Relaxed structures from a DFT study of O on C's site at the perfect 60° dislocation in C (Fd-3m)

They can include metastable forms and reference structures, such as a clean host or a free molecule. Learned potentials proposed many of the starting structures, and made any amorphous part.

The defect in the dipole's cell (C575O, charge -1, net moment 1 μB), relaxed in r2SCAN:
576
Lattice="12.0139 -12.4428 -0.6618 14.2418 12.4428 0.4701 0 0 10.0687" pbc="T T T"
C 15.639 -0.21 -0.081
C 16.984 0.377 -0.099
C 12.983 -10.642 0.025
C 14.508 -10.137 0.043
C 10.174 -2.402 0.027
C 14.467 -2.333 0.006
O 18.668 -1.889 0.019
C 11.548 -1.848 -0.014
C 15.87 -1.774 -0.003
C 10.158 -10.093 0.061
C 10.256 -8.557 0.099
C 14.614 -8.587 0.074
C 16.128 -8.095 0.106
C 11.712 -8.047 0.081
C 11.745 -6.505 0.089
C 16.145 -6.518 0.111
C 8.885 -6.011 0.147
C 13.195 -5.983 0.079
C 8.872 -4.509 0.13
C 13.16 -4.43 0.06
C 17.629 -4.392 0.138
C 10.267 -3.95 0.079
C 14.597 -3.896 0.056
C 7.423 -2.122 0.141
C 7.452 -6.495 0.221
C 17.626 -5.999 0.151
C 19.134 -4.07 0.208
C 7.206 -0.683 0.197
C 6.019 -4.047 0.327
C 4.587 -4.474 0.395
C 6.043 -2.59 0.359
C 21.06 -1.609 0.377
C 25.511 -0.259 0.434
C 21.233 -0.132 0.387
C 22.723 0.338 0.444
C 3.335 -1.867 0.523
C 22.949 1.868 0.547
C 3.575 -0.315 0.632
C 0.768 0.255 0.638
C 5.084 0.116 0.695
C 20.218 2.574 0.706
C 20.242 4.032 0.739
C 21.675 4.462 0.671
C 19.044 0.662 0.848
C 5.441 1.658 0.754
C 18.809 6.483 0.845
C 7.202 2.147 0.905
C 18.835 2.106 0.918
C 7.141 3.771 0.884
C 8.647 4.348 0.932
C 17.386 4.5 0.933
C 8.624 5.951 0.917
C 17.375 6.001 0.918
C 10.332 1.78 1.043
C 11.758 2.336 1.044
C 16.069 2.408 1.033
C 11.653 3.893 1.003
C 15.986 3.949 0.984
C 13.094 4.427 1.001
C 13.065 5.98 0.986
C 10.115 6.494 0.957
C 14.517 6.501 0.976
C 14.556 8.044 0.987
C 10.137 8.081 0.967
C 11.659 8.578 0.997
C 16.015 8.554 0.969
C 11.78 10.13 1.032
C 16.12 10.096 1.009
C 13.298 10.636 1.046
C 9.232 -0.341 1.144
C 10.583 0.224 1.129
C 14.692 1.852 1.071
C 13.701 -1.819 1.246
C 18.063 -1.585 1.24
C 13.503 -0.257 1.175
C 17.806 -0.069 1.19
C 14.89 0.295 1.157
C 10.821 -10.625 1.297
C 12.306 -10.115 1.297
C 12.414 -8.568 1.329
C 13.9 -8.057 1.334
C 13.929 -6.5 1.34
C 10.997 -4.453 1.338
C 15.37 -4.405 1.332
C 12.412 -3.916 1.311
C 12.303 -2.36 1.264
C 16.683 -2.264 1.294
C 9.445 -1.92 1.283
C 9.562 -8.035 1.378
C 9.593 -6.516 1.391
C 18.395 -6.519 1.441
C 11.025 -5.992 1.355
C 15.404 -5.982 1.353
C 8.167 -4.052 1.417
C 16.839 -3.851 1.35
C 8.13 -2.585 1.358
C 6.732 -6.006 1.522
C 6.738 -4.53 1.533
C 19.886 -4.361 1.472
C 21.431 -3.818 1.549
C 21.575 -2.231 1.589
C 20.511 0.513 1.585
C 3.895 -3.943 1.692
C 3.964 -2.426 1.741
C 5.366 -2.014 1.703
C 23.14 -1.78 1.661
C 23.352 -0.226 1.69
C 24.858 0.27 1.71
C 22.283 2.411 1.84
C 7.132 -0.624 1.897
C 5.664 -0.499 1.935
C 1.427 -0.274 1.889
C 2.947 0.225 1.912
C 20.852 1.991 1.873
C 22.361 3.93 1.891
C 3.178 1.767 1.962
C 4.771 2.236 2.01
C 4.85 3.809 2.04
C 6.382 4.304 2.111
C 19.526 4.509 2.054
C 19.528 5.988 2.065
C 8.037 1.68 2.227
C 18.163 2.489 2.235
C 9.423 3.847 2.222
C 18.111 4.003 2.178
C 10.89 4.402 2.244
C 15.255 4.452 2.243
C 10.858 5.974 2.229
C 15.233 5.989 2.227
C 7.884 6.463 2.166
C 12.335 6.495 2.244
C 16.665 6.512 2.192
C 16.699 8.028 2.205
C 8.34 0.149 2.302
C 12.533 1.821 2.329
C 16.819 1.912 2.305
C 9.519 2.282 2.26
C 13.937 2.362 2.313
C 13.838 3.915 2.268
C 12.37 8.052 2.254
C 13.858 8.563 2.259
C 13.975 10.111 2.294
C 15.461 10.621 2.293
C 11.342 -0.287 2.422
C 12.729 0.259 2.406
C 17.086 0.379 2.435
C 12.983 -10.64 2.543
C 10.177 -2.404 2.549
C 14.484 -2.332 2.529
C 11.549 -1.85 2.509
C 15.907 -1.776 2.525
C 15.697 -0.216 2.453
C 10.149 -10.1 2.574
C 14.508 -10.133 2.561
C 10.251 -8.56 2.615
C 14.615 -8.582 2.592
C 16.133 -8.087 2.624
C 11.71 -8.049 2.597
C 11.744 -6.505 2.606
C 16.152 -6.502 2.627
C 13.196 -5.983 2.596
C 13.162 -4.428 2.577
C 17.617 -4.353 2.64
C 10.268 -3.952 2.601
C 14.602 -3.895 2.573
C 19.077 -2.148 2.596
C 7.385 -2.044 2.571
C 7.451 -6.5 2.741
C 8.886 -6.016 2.673
C 17.644 -5.972 2.666
C 8.873 -4.518 2.658
C 19.12 -3.779 2.669
C 6.022 -4.027 2.838
C 20.837 -1.669 2.819
C 4.59 -4.465 2.91
C 6.042 -2.553 2.861
C 21.092 -0.129 2.869
C 22.677 0.317 2.941
C 3.343 -1.868 3.047
C 25.517 -0.258 2.954
C 22.926 1.861 3.057
C 3.6 -0.322 3.166
C 5.185 0.117 3.233
C 0.766 0.256 3.157
C 20.221 2.542 3.237
C 21.673 4.455 3.191
C 5.475 1.659 3.277
C 20.239 4.016 3.261
C 7.197 2.141 3.424
C 7.144 3.769 3.406
C 17.385 4.508 3.44
C 8.624 5.947 3.44
C 17.375 6.007 3.426
C 18.811 6.489 3.359
C 18.874 2.033 3.525
C 16.072 2.406 3.546
C 11.652 3.892 3.521
C 15.986 3.949 3.496
C 8.648 4.346 3.456
C 13.094 4.426 3.52
C 13.065 5.979 3.505
C 10.115 6.494 3.476
C 14.517 6.501 3.495
C 14.556 8.044 3.506
C 10.136 8.081 3.479
C 11.662 8.577 3.517
C 16.016 8.553 3.489
C 16.123 10.095 3.532
C 10.537 0.222 3.635
C 10.321 1.777 3.559
C 14.695 1.85 3.584
C 11.754 2.332 3.562
C 11.797 10.131 3.559
C 13.306 10.635 3.572
C 9.143 -0.361 3.653
C 13.51 -0.258 3.684
C 14.898 0.288 3.668
C 10.813 -10.627 3.813
C 12.303 -10.115 3.813
C 12.412 -8.568 3.846
C 12.415 -3.917 3.828
C 12.308 -2.361 3.78
C 16.733 -2.284 3.815
C 9.425 -1.906 3.791
C 13.709 -1.821 3.761
C 18.218 -1.682 3.821
C 17.913 -0.152 3.777
C 13.9 -8.056 3.851
C 9.565 -8.036 3.897
C 9.596 -6.52 3.908
C 13.929 -6.499 3.857
C 11.026 -5.993 3.873
C 15.405 -5.979 3.871
C 11 -4.454 3.855
C 15.369 -4.406 3.85
C 8.148 -4.014 3.919
C 16.838 -3.853 3.868
C 8.093 -2.501 3.859
C 18.395 -6.499 3.953
C 6.733 -6 4.035
C 6.735 -4.521 4.045
C 19.88 -4.307 3.985
C 21.416 -3.816 4.063
C 21.506 -2.242 4.098
C 23.107 -1.772 4.149
C 3.903 -3.941 4.211
C 5.411 -2.006 4.228
C 23.328 -0.23 4.196
C 24.85 0.27 4.219
C 20.601 0.485 4.164
C 19.128 0.613 4.193
C 3.986 -2.42 4.263
C 1.424 -0.272 4.401
C 2.938 0.226 4.422
C 20.896 2.002 4.398
C 22.301 2.417 4.362
C 22.368 3.933 4.41
C 5.761 -0.533 4.514
C 3.177 1.769 4.473
C 4.774 2.242 4.523
C 4.852 3.816 4.556
C 6.383 4.312 4.626
C 19.523 4.519 4.566
C 19.529 5.994 4.578
C 18.128 2.575 4.737
C 9.42 3.843 4.74
C 18.092 4.042 4.68
C 10.856 5.975 4.747
C 15.235 5.988 4.744
C 7.868 6.498 4.663
C 16.669 6.508 4.71
C 16.704 8.028 4.724
C 8.036 1.657 4.756
C 12.534 1.82 4.843
C 16.807 1.917 4.809
C 9.517 2.273 4.78
C 13.94 2.36 4.828
C 13.84 3.914 4.784
C 10.888 4.401 4.762
C 15.258 4.451 4.759
C 12.334 6.495 4.762
C 12.368 8.051 4.773
C 13.857 8.563 4.778
C 13.976 10.112 4.814
C 15.459 10.622 4.811
C 11.342 -0.289 4.93
C 8.392 0.106 4.89
C 12.732 0.259 4.912
C 17.018 0.336 4.941
C 14.489 -2.337 5.042
C 11.548 -1.849 5.019
C 15.917 -1.783 5.038
C 15.663 -0.225 4.956
C 12.983 -10.64 5.06
C 10.15 -10.102 5.095
C 14.51 -10.134 5.077
C 10.251 -8.561 5.133
C 14.616 -8.582 5.109
C 16.134 -8.086 5.141
C 11.71 -8.049 5.115
C 11.744 -6.506 5.124
C 16.152 -6.5 5.145
C 13.195 -5.984 5.113
C 13.161 -4.429 5.094
C 10.267 -3.95 5.113
C 14.601 -3.897 5.09
C 10.174 -2.403 5.06
C 8.885 -6.011 5.182
C 17.644 -5.968 5.185
C 8.872 -4.509 5.165
C 17.615 -4.354 5.163
C 19.119 -3.773 5.214
C 19.055 -2.151 5.183
C 7.423 -2.123 5.175
C 7.206 -0.683 5.231
C 7.452 -6.494 5.256
C 4.587 -4.474 5.43
C 6.02 -4.047 5.361
C 6.043 -2.59 5.394
C 20.833 -1.664 5.356
C 21.18 -0.125 5.41
C 25.508 -0.259 5.469
C 22.695 0.309 5.474
C 3.337 -1.868 5.558
C 22.931 1.859 5.581
C 3.576 -0.315 5.667
C 5.085 0.117 5.73
C 0.767 0.256 5.673
C 20.218 2.577 5.741
C 21.675 4.463 5.706
C 5.442 1.659 5.789
C 20.242 4.034 5.774
C 19.049 0.672 5.899
C 7.201 2.148 5.939
C 7.14 3.775 5.918
C 8.615 5.971 5.95
C 18.809 6.483 5.879
C 18.835 2.111 5.955
C 11.653 3.894 6.037
C 15.987 3.946 6.016
C 8.643 4.354 5.966
C 13.094 4.426 6.036
C 17.387 4.5 5.967
C 13.065 5.979 6.021
C 17.376 6.001 5.952
C 10.109 6.501 5.992
C 14.517 6.501 6.011
C 14.557 8.043 6.022
C 10.127 8.085 6
C 11.651 8.579 6.032
C 16.016 8.553 6.004
C 16.123 10.095 6.044
C 10.332 1.779 6.077
C 14.696 1.848 6.102
C 11.758 2.335 6.078
C 16.074 2.403 6.064
C 11.764 10.132 6.067
C 13.295 10.637 6.082
C 9.232 -0.341 6.178
C 13.507 -0.259 6.206
C 17.851 -0.106 6.232
C 10.583 0.223 6.162
C 14.898 0.289 6.189
C 10.816 -10.627 6.331
C 12.304 -10.115 6.33
C 12.412 -3.917 6.344
C 12.304 -2.361 6.294
C 16.723 -2.276 6.34
C 9.444 -1.921 6.316
C 13.705 -1.822 6.275
C 12.413 -8.568 6.362
C 13.9 -8.056 6.367
C 9.56 -8.037 6.413
C 9.593 -6.517 6.425
C 13.929 -6.499 6.374
C 11.024 -5.993 6.389
C 15.405 -5.979 6.388
C 10.997 -4.454 6.371
C 15.368 -4.405 6.369
C 16.835 -3.85 6.39
C 8.129 -2.585 6.393
C 18.202 -1.658 6.371
C 18.394 -6.5 6.472
C 19.874 -4.306 6.521
C 8.167 -4.052 6.451
C 6.732 -6.006 6.556
C 6.738 -4.531 6.568
C 21.409 -3.816 6.592
C 21.487 -2.245 6.634
C 20.502 0.519 6.627
C 3.895 -3.943 6.726
C 5.367 -2.014 6.737
C 23.1 -1.772 6.673
C 23.334 -0.23 6.721
C 24.852 0.269 6.741
C 3.965 -2.426 6.775
C 7.132 -0.624 6.932
C 1.427 -0.273 6.922
C 2.947 0.226 6.946
C 20.851 1.993 6.909
C 22.279 2.409 6.875
C 22.36 3.929 6.926
C 5.665 -0.499 6.969
C 3.179 1.768 6.996
C 4.773 2.239 7.044
C 4.852 3.815 7.074
C 6.382 4.31 7.143
C 19.526 4.508 7.089
C 19.528 5.987 7.1
C 18.111 4.004 7.213
C 7.865 6.498 7.184
C 16.665 6.512 7.226
C 16.7 8.027 7.24
C 8.34 0.149 7.335
C 8.037 1.68 7.26
C 16.818 1.912 7.33
C 9.519 2.281 7.292
C 13.937 2.361 7.344
C 18.162 2.491 7.27
C 9.421 3.848 7.253
C 13.838 3.915 7.3
C 10.888 4.404 7.277
C 15.256 4.451 7.275
C 10.855 5.977 7.263
C 15.234 5.988 7.26
C 12.333 6.496 7.277
C 12.366 8.052 7.288
C 13.857 8.564 7.292
C 13.975 10.112 7.325
C 15.462 10.622 7.325
C 12.728 0.259 7.437
C 12.532 1.82 7.361
C 11.548 -1.85 7.54
C 15.892 -1.778 7.549
C 11.342 -0.288 7.453
C 15.692 -0.215 7.48
C 17.085 0.381 7.461
C 12.982 -10.64 7.576
C 10.148 -10.101 7.608
C 14.507 -10.133 7.594
C 10.25 -8.56 7.648
C 14.615 -8.582 7.625
C 11.71 -8.049 7.631
C 11.744 -6.506 7.64
C 13.195 -5.984 7.63
C 13.16 -4.429 7.611
C 10.267 -3.952 7.635
C 14.599 -3.896 7.607
C 10.176 -2.405 7.581
C 14.475 -2.332 7.552
C 7.386 -2.044 7.605
C 16.133 -8.087 7.657
C 16.15 -6.503 7.662
C 8.885 -6.017 7.708
C 17.641 -5.973 7.703
C 8.873 -4.518 7.692
C 17.61 -4.356 7.686
C 19.023 -2.137 7.747
C 7.45 -6.501 7.775
C 19.103 -3.773 7.756
C 4.59 -4.465 7.944
C 6.023 -4.027 7.873
C 6.042 -2.553 7.896
C 20.801 -1.661 7.9
C 21.084 -0.127 7.917
C 25.514 -0.259 7.984
C 22.673 0.316 7.978
C 3.344 -1.868 8.081
C 22.925 1.86 8.092
C 3.6 -0.322 8.199
C 0.765 0.256 8.188
C 21.673 4.453 8.226
C 5.185 0.117 8.267
C 5.475 1.659 8.311
C 20.22 2.537 8.276
C 20.238 4.013 8.297
C 7.143 3.771 8.436
C 18.811 6.489 8.394
C 7.197 2.141 8.456
C 15.985 3.951 8.528
C 8.647 4.347 8.479
C 17.385 4.509 8.474
C 8.621 5.95 8.461
C 13.064 5.979 8.538
C 17.375 6.007 8.461
C 10.111 6.497 8.509
C 14.517 6.501 8.528
C 14.556 8.044 8.539
C 10.128 8.086 8.524
C 11.655 8.579 8.548
C 16.016 8.553 8.522
C 10.321 1.777 8.591
C 14.691 1.853 8.615
C 18.872 2.028 8.562
C 11.754 2.332 8.595
C 16.067 2.41 8.576
C 11.651 3.892 8.554
C 13.093 4.426 8.552
C 11.782 10.131 8.578
C 16.123 10.095 8.565
C 13.301 10.635 8.593
C 9.143 -0.361 8.686
C 13.503 -0.256 8.715
C 10.536 0.222 8.668
C 14.888 0.294 8.697
C 10.816 -10.625 8.846
C 12.304 -10.115 8.846
C 12.303 -2.361 8.811
C 16.661 -2.271 8.833
C 9.425 -1.906 8.825
C 13.699 -1.819 8.791
C 17.849 -0.104 8.788
C 12.413 -8.568 8.879
C 13.899 -8.057 8.885
C 9.565 -8.036 8.931
C 9.596 -6.52 8.943
C 13.928 -6.501 8.892
C 11.026 -5.993 8.907
C 15.402 -5.984 8.906
C 10.999 -4.454 8.889
C 15.367 -4.408 8.889
C 12.413 -3.917 8.862
C 16.832 -3.854 8.908
C 8.094 -2.501 8.894
C 18.043 -1.612 8.858
C 18.393 -6.514 8.986
C 19.882 -4.348 9.043
C 8.148 -4.015 8.954
C 6.733 -6 9.069
C 6.735 -4.521 9.08
C 21.416 -3.812 9.116
C 3.903 -3.94 9.245
C 21.526 -2.226 9.174
C 23.12 -1.776 9.169
C 23.337 -0.227 9.23
C 20.606 0.475 9.214
C 19.122 0.594 9.242
C 3.985 -2.42 9.297
C 5.411 -2.006 9.262
C 24.853 0.27 9.251
C 1.423 -0.273 9.433
C 20.896 1.995 9.436
C 22.303 2.416 9.398
C 22.369 3.932 9.444
C 5.761 -0.533 9.548
C 2.937 0.225 9.455
C 3.176 1.768 9.507
C 4.772 2.24 9.557
C 4.85 3.812 9.589
C 19.522 4.518 9.601
C 19.529 5.994 9.612
C 18.092 4.042 9.715
C 6.381 4.307 9.658
C 7.879 6.469 9.684
C 16.668 6.508 9.744
C 8.036 1.657 9.789
C 16.794 1.931 9.843
C 9.517 2.273 9.811
C 18.125 2.575 9.771
C 9.42 3.844 9.771
C 13.839 3.915 9.818
C 10.888 4.401 9.794
C 15.257 4.451 9.794
C 10.856 5.974 9.78
C 15.235 5.988 9.778
C 12.333 6.495 9.794
C 16.704 8.028 9.758
C 12.368 8.052 9.805
C 13.856 8.563 9.809
C 13.972 10.111 9.842
C 15.457 10.622 9.842
C 8.392 0.106 9.924
C 12.729 0.261 9.947
C 12.532 1.821 9.877
C 13.937 2.362 9.862
C 11.341 -0.288 9.964
